DFT results

We ran DD-r2SCAN on iridium substituting for silicon (IrSi) in 4H-silicon carbide (ground-state structure at each charge state q) (remark: not checked against measurements) and found that its relaxation volume at charge -1, Fermi level at the top of the valence band is 7.0 Å^3, its relaxation volume at charge -1, Fermi level at the bottom of the conduction band is 6.6 Å^3, its gradient of formation energy against tensile biaxial strain, (001) plane, charge -1, p-type limit (E_F at VBM) is -124 meV/%, its dE_f/dε for uniaxial stress ∥ [100] (ε > 0 in tension, q = -1, E_F = E_VBM, min. over orientations) is -67 meV/% and its maximum strain derivative of the defect formation energy over orientations, uniaxial tension along [100], charge state -1, Fermi level at the VBM is -41 meV/%.